First-principles data

At the r2SCAN on r2SCAN+rVV10 geometries level, a free-standing (101) film of 6 cation layers cut from tetragonal (P42/nmc) HfO2 (indexed on a 3.6 × 3.6 × 5.2 Å cell, bare, doped with 2 Dy for Hf and 1 O vacancy per 45 Å² cell, dopants in the second cation layer) (remark: not checked against measurements; the doped film is only metastable) shows a solution energy (taking up bixbyite Dy2O3 and giving off monoclinic HfO2) of -0.712 eV per Dy and a change on doping in the vacuum-level step (face near the dopants minus far face) of -1.13 eV.